HISS predicts that a-InGaZnO₄:F_i (fluoride site in the -1 state, F bound to 2 In (2.12, 2.12 Å), EF at the CB edge, ref. ½F₂) (remark: a learned potential made the glass; not checked against measurements; one site in one model) has an E_form, charge state -1 of -4.26 eV.
CCSD(T)//ωB97X-D3(BJ) predicts that electron-impact ionization of CF₃SO₃H(g) with fragmentation (ion: CF₃SO₂⁺ as weakly associated fragments, neutral: OH, outgoing electrons: 2) (parent molecule: trifluoromethanesulfonic acid) (remark: not checked against measurements) has a thermochemical threshold at 0 K of 13.20 eV.
B3LYP-D4/C-PCM with no outer waters gives aqueous [AlF5(H2O)]²⁻ (octahedral, singlet) a maximum harmonic vibrational wavenumber of 3824 cm⁻¹.
r2SCAN+rVV10 gives the 4-cation-layer rutile (P42/mnm) SnO₂(110) slab in vacuum (equilibrium in-plane lattice, per-area values based on the as-cut area, adsorbate-free) (remark: not checked against measurements) a separation of cation layers 1 and 2 (layer 1 outermost, mean of the two faces) of 3.410 angstrom and a separation of cation layers 2 and 3 (layer 1 outermost, mean of the two faces) of 3.374 angstrom.